DFT results

Formula, Symmetry, Case, Theory, Remark, Result
rhombohedral CaLa2ZrO6, R3, "Ce-on-La substitution (Ce_La) (site 2 of 2), 1 of 6 replaced", HSE06, doubtful, calculated widest band gap in the vicinity of the Fermi level 3.557 eV
monoclinic BaSiSe3, C2/m, -, LDA, -, calculated widest band gap in the vicinity of the Fermi level 2.061 eV; calculated E_gap (HOMO-LUMO) 2.061 eV
rhombohedral PtPd2Ni4(11-20), R3m, 6.6 Å thick film, r2SCAN+rVV10, -, work function φ 4.6 eV
cubic Rh3Pt, Pm-3m, "Fe-on-Rh substitution (Fe_Rh), 1 of 24 replaced", PBEsol, -, energy of substitution -0.3 eV
NiCo, P2/m, -, r2SCAN, -, Co–neighbour distance averaged over the 12 closest atoms 2.465 Å
monoclinic Ca2Zn3In, Cm, -, MACE-MPA-0 (machine-learned potential), without LO-TO splitting, highest-frequency Γ mode without LO–TO splitting 164 cm-1
monoclinic Sr4P2ClBr, P2/m, -, PET-OMAD-S (machine-learned potential), -, mean atomic volume 30 Å³ per atom
monoclinic Pb2Sn4S3Se3, P2/m, -, PBEsol, -, mean atomic volume 26 Å³ per atom
monoclinic Mg4ZnCdO6, C2, -, PBEsol, -, volumetric mass density 5.085 g/cm^3; average nearest-neighbor distance 2.081 Å; cell length a 5.317 Å; b lattice parameter 9.151 Å; cell parameter along the c axis 5.299 Å; lattice angle β of the conventional cell 110.0 °
triclinic LaNiCu2(001), P-1, 6.0 Å thick film, AM05, doubtful: it includes the strain energy of another functional's geometry, surface formation energy 1.6 J m-2
cubic TiFeCo4, F-43m, "Cu-on-Co substitution (Cu_Co), 1 of 16 replaced", MACE-MPA-0 (machine-learned potential), -, energy of substitution 0.4 eV
rhombohedral Zn3Al2O6, R3m, "neutral Al interstitial (Al_i), pure-element reservoirs, 44-atom supercell", r2SCAN, -, E_form 4.2 eV